r²SCAN with semicore states gives an In atom (bonded to 6 O at 2.08 to 2.33 Å) in amorphous In-Ga-Zn oxide (In:Ga:Zn = 4:1:1) (defect-free, quenched sample 1) (remark: such values missed their lab check, which had only other elements; a learned potential made the glass) a QCC C_Q for In-115 of -194 MHz.
r²SCAN+rVV10//rev-vdW-DF2 gives cyclo[C(CH2)CHCHCHCH] adsorbed on Ir(211) (remark: the same calculation in rev-vdW-DF2 missed its lab check) an E_ads (negative if bound) of -4.59 eV and a formation energy relative to CH4(g) and H2(g) of 4.25 eV.